With ωB97M-V//ωB97X-D3(BJ), we obtain for the gas-phase dissociation SiMe3(iPr) → SiMe3 + iPr (remark: not checked against measurements) a bond dissociation energy at 0 K of 3.68 eV.

Calculations on the gas-phase dissociation HfCl2(OEt) → HfCl2 + OEt with PBE0-D3(BJ)//ωB97X-D3(BJ) (remark: not checked against measurements; a structure keeps a stray imaginary mode) yield a bond dissociation energy at 0 K of 5.17 eV.

Calculations on the gas-phase bond fission of SiHCl2Br yielding SiCl2Br + H with ωB97M-V//ωB97X-D3(BJ) (remark: not checked against measurements) yield a bond dissociation energy at 0 K of 3.87 eV.

With ωB97M-V//ωB97X-D3(BJ), we obtain for the gas-phase bond fission of TiCl(NH2)3 yielding Ti(NH2)3 + Cl (remark: not checked against measurements) a bond dissociation energy at 0 K of 4.38 eV.